First-principles data

monoclinic palladium pyrophosphate [#15], (2 0 -1)-oriented surface, O termination above O, half a layer of Pd, P and O, from the bulk band edges / r2SCAN / CBM depth below vacuum: 5.92 eV